DFT results

| Crystal | Symmetry | Theory | Result |
|---|---|---|---|
| ZnIn2Se2S2 | P1, triclinic | r²SCAN+rVV10 | elastic constant (C45) 0.0 GPa; elastic constant (C46) -0.1 GPa; elastic constant (C56) 0.4 GPa |
| Ca3P | P2_1/m, monoclinic | r²SCAN+rVV10 | elastic constant (C44) 19.6 GPa; elastic constant (C55) 16.1 GPa; elastic constant (C66) 9.0 GPa; elastic constant (C15) 1.2 GPa; elastic constant (C25) -3.2 GPa; elastic constant (C35) 4.2 GPa |
| Ca2CoTaO6 | P2_1/m, monoclinic | r²SCAN+U | elastic constant (C44) 103 GPa; elastic constant (C55) 79.2 GPa; elastic constant (C66) 87.7 GPa; elastic constant (C15) 2.0 GPa; elastic constant (C25) -5.2 GPa; elastic constant (C35) 1.8 GPa |
| YMg2Zn | Cmcm, orthorhombic | r2SCAN meta-GGA | elastic constant (C11) 62.2 GPa; elastic constant (C12) 44.6 GPa; elastic constant (C13) 52.7 GPa; elastic constant (C22) 93.1 GPa; elastic constant (C23) 25.3 GPa; elastic constant (C33) 74.9 GPa |
| Ti4Ir3Zn | Fmmm, orthorhombic | r2SCAN meta-GGA | elastic constant (C44) 86.0 GPa; elastic constant (C55) 63.5 GPa; elastic constant (C66) 96.4 GPa |
| TmRuSi | Pnma, orthorhombic | r2SCAN meta-GGA | elastic constant (C44) 70.8 GPa; elastic constant (C55) 48.2 GPa; elastic constant (C66) 85.7 GPa |
| FeRuPtGa | F-43m, cubic | r2SCAN meta-GGA | elastic constant (C11) 258 GPa; elastic constant (C12) 201 GPa; elastic constant (C44) 123 GPa |
| SmNiGa4 | Cmcm, orthorhombic | r2SCAN meta-GGA | elastic constant (C11) 174 GPa; elastic constant (C12) 51.0 GPa; elastic constant (C13) 75.7 GPa; elastic constant (C22) 168 GPa; elastic constant (C23) 54.1 GPa; elastic constant (C33) 154 GPa |
| YSc2In3Te6 | C2/m | r²SCAN+rVV10 | elastic constant (C46) 13.6 GPa |
| SnSb3Te6 | Cm, monoclinic | r²SCAN+rVV10 | elastic constant (C46) 4.1 GPa |
| Y6RhZn | I4/mmm, tetragonal | r2SCAN meta-GGA | elastic constant (C11) 84.7 GPa; elastic constant (C12) 44.1 GPa; elastic constant (C13) 38.9 GPa; elastic constant (C33) 75.1 GPa; elastic constant (C44) 33.5 GPa; elastic constant (C66) 33.5 GPa |
| C30H22Co2N4O10 | P-1, triclinic | r²SCAN+rVV10 | elastic constant (C24) 10.5 GPa; elastic constant (C25) 1.9 GPa; elastic constant (C26) 4.7 GPa; elastic constant (C34) 9.3 GPa; elastic constant (C35) -3.3 GPa; elastic constant (C36) 3.2 GPa |
| Ba2Zn2In | Immm, orthorhombic | r2SCAN meta-GGA | elastic constant (C11) 76.4 GPa; elastic constant (C12) 19.3 GPa; elastic constant (C13) 9.2 GPa; elastic constant (C22) 30.2 GPa; elastic constant (C23) 19.7 GPa; elastic constant (C33) 48.2 GPa |
| MgHfZr2 | P4/mmm, tetragonal | r2SCAN meta-GGA | elastic constant (C11) 148 GPa; elastic constant (C12) 35.0 GPa; elastic constant (C13) 60.4 GPa; elastic constant (C33) 85.1 GPa; elastic constant (C44) 60.7 GPa; elastic constant (C66) 26.4 GPa |
| Na3Fe(CO3)(PO4) | P21/m | r²SCAN+U | elastic constant (C46) -0.5 GPa |
| Ba3Cu2Al7 | R-3m, rhombohedral | r2SCAN meta-GGA | elastic constant (C11) 94.2 GPa; elastic constant (C12) 23.4 GPa; elastic constant (C13) 40.0 GPa; elastic constant (C33) 87.9 GPa; elastic constant (C44) 37.8 GPa; elastic constant (C14) -2.5 GPa |
| LaFe9Si4 | I4/mcm | r2SCAN meta-GGA | elastic constant (C11) 188 GPa; elastic constant (C12) 75.5 GPa; elastic constant (C13) 73.5 GPa; elastic constant (C33) 220 GPa; elastic constant (C44) 60.7 GPa; elastic constant (C66) 74.7 GPa |
| SrV10O15 | Cmce, orthorhombic | r²SCAN+U | elastic constant (C44) 106 GPa; elastic constant (C55) 101 GPa; elastic constant (C66) 79.7 GPa |
| Zr3PdN | Cmcm, orthorhombic | r2SCAN meta-GGA | elastic constant (C11) 287 GPa; elastic constant (C12) 120 GPa; elastic constant (C13) 108 GPa; elastic constant (C22) 234 GPa; elastic constant (C23) 106 GPa; elastic constant (C33) 281 GPa |
| AgCu2O4 | P-1, triclinic | r2SCAN meta-GGA | elastic constant (C11) 67.1 GPa; elastic constant (C12) 91.2 GPa; elastic constant (C13) 53.4 GPa; elastic constant (C22) 173 GPa; elastic constant (C23) 81.0 GPa; elastic constant (C33) 196 GPa |
| Y2Sc2Ge2O | I4/mmm, tetragonal | r2SCAN meta-GGA | elastic constant (C11) 203 GPa; elastic constant (C12) 64.2 GPa; elastic constant (C13) 48.4 GPa; elastic constant (C33) 160 GPa; elastic constant (C44) 53.4 GPa; elastic constant (C66) 86.7 GPa |
| La3IrC4 | C2/m | r2SCAN meta-GGA | elastic constant (C44) 57.9 GPa; elastic constant (C55) 39.8 GPa; elastic constant (C66) 10.1 GPa; elastic constant (C15) -38.7 GPa; elastic constant (C25) 2.1 GPa; elastic constant (C35) 13.1 GPa |
| BaIr2Al3 | Cmcm, orthorhombic | r2SCAN meta-GGA | elastic constant (C44) 72.1 GPa; elastic constant (C55) 52.8 GPa; elastic constant (C66) 43.7 GPa |
| NiIrO4 | I4_1md, tetragonal | r²SCAN+U | elastic constant (C11) 412 GPa; elastic constant (C12) 29.8 GPa; elastic constant (C13) 133 GPa; elastic constant (C33) 409 GPa; elastic constant (C44) 96.7 GPa; elastic constant (C66) 28.6 GPa |